First-principles data

## Ag1 Sn2 Y1 (space group P4/mmm)
DFT-r2SCAN results
density: 7.68 g/cm^3
ΔE vs. competing phases: 65 meV per atom
E_coh: 3.81 eV per atom
electronic density of states at the Fermi level N(EF): 0.41 per eV per atom

## N9 Ti12 Zn8 (space group P3̄)
DFT-r2SCAN results
formation energy from the elements: -1.23 eV per atom